Calculations on the (001) surface plane of CuNi5B6 (Amm2) (nonmagnetic calculation) with DFT (r2SCAN) yield a surface energy of 1.81 J/m².
Calculations on interstitial He in ScCu4Au (F-43m) with DFT (r2SCAN) (remark: in a cell of 24 atoms) yield a binding energy of one added He atom of -3.04 eV and a volume that one added He atom takes up of 9.8 Å³.
Calculations on Cd2ScTaO6 (P21/c) with DFT (r2SCAN) yield an electronic permittivity by r2SCAN of 4.97.
Calculations on Co2Y2O7 (Fd-3m) with r2SCAN+U yield a formation energy of -2.31 eV per atom.